rhombohedral cobalt metastannate (CoSnO3) [R-3] by rev-vdW-DF2 → net spin moment 0.60 μ_B/atom